DFT results

According to DFT (r2SCAN), Mo6W (#12) ((001)-plane biaxial strain: +0.8%) has a density of states within about 0.2 eV of the Fermi level of 0.582 states/eV per atom, an energy relative to the unstrained cell of 2.649 meV/atom and a mean in-plane stress, positive in tension of 3.469 GPa.
According to DFT (r2SCAN), CoSc2As (#38) has a density of states within about 0.2 eV of the Fermi level of 0.682 states/eV per atom and a mean Fermi velocity of 2.039 10⁵ m/s.
According to TM, Bi2FeTa6 (#189) has a density of states within about 0.2 eV of the Fermi level of 0.648 states/eV per atom.
At the r2SCAN-L level, Nb2VS3Se3 (#156) shows a density of states within about 0.2 eV of the Fermi level of 0.624 states/eV per atom, a spin polarisation near the Fermi level of 29.96 % and a largest spin moment on one atom of 1.236 μB.
According to rev-vdW-DF2, Hf3S5Te (#156) (+1.5% [11-20]/[0001] shear strain) has a density of states within about 0.2 eV of the Fermi level of 0.211 states/eV per atom, an energy relative to the unstrained cell of 0.184 meV/atom and a shear stress of 0.175 GPa.
According to vdW-DF-cx, Pt7Cu (Fm-3m) (at 10 GPa) has a density of states within about 0.2 eV of the Fermi level of 1.161 states/eV per atom.
At the r2SCAN+rVV10 level, Al6MnGe2 (#189) (using the MnAl6Si2 cell parameters) shows a density of states within about 0.2 eV of the Fermi level of 0.268 states/eV per atom.
At the DFT (r2SCAN) level, Cr3Mo2C2 (#12) (under uniaxial strain of +2.4% in the [100] direction, other dimensions fixed) (remark: doubtful: the average over energy may be far from the value at the Fermi level itself, and can even change the other way) shows a density of states within about 0.2 eV of the Fermi level of 0.659 states/eV per atom.
At the SOGGA level, Nb7Ge (#139) (-3% strain applied along the [110] axis) shows a density of states within about 0.2 eV of the Fermi level of 1.147 states/eV per atom.
At the optB88-vdW level, SrTlO3 (Pm-3m) (on the lattice of BaTlO3) shows a density of states within about 0.2 eV of the Fermi level of 0.718 states/eV per atom.
According to hybrid DFT (HSE06), W3Mo2Ru3 (Pm) (at 20 GPa) has a density of states within about 0.2 eV of the Fermi level of 0.612 states/eV per atom.
According to PBEsol+SOC, Pd2LiSb (#225) has a density of states within about 0.2 eV of the Fermi level of 0.419 states/eV per atom and a mean Fermi velocity of 7.758 10⁵ m/s.
At the r2SCAN+rVV10 level, hexagonal InNi3 (under 8 GPa pressure) shows a density of states within about 0.2 eV of the Fermi level of 0.823 states/eV per atom, a spin polarisation near the Fermi level of -62.60 % and a largest spin moment on one atom of 0.314 μB.
At the DFT (PBEsol) level, Cu3Mo2 (#129) (using the Ta2Cu3 cell parameters) shows a density of states within about 0.2 eV of the Fermi level of 0.672 states/eV per atom.
According to DFT (PBEsol), Zn3Hg2S4Te (Imm2) (-0.8% biaxial strain in the (001) plane) has a density of states within about 0.2 eV of the Fermi level of 0.037 states/eV per atom, an energy relative to the unstrained cell of 0.680 meV/atom and a mean in-plane stress, positive in tension of -0.522 GPa.
At the DFT (PBEsol) level, AlPt5 (#123) shows a density of states within about 0.2 eV of the Fermi level of 1.129 states/eV per atom, a shear modulus (Hill average) of 71.24 GPa, a Young's modulus (Hill average) of 195.7 GPa, an elastic constant C11 of 395.3 GPa, an elastic constant C12 of 153.8 GPa and an elastic constant C13 of 224.0 GPa.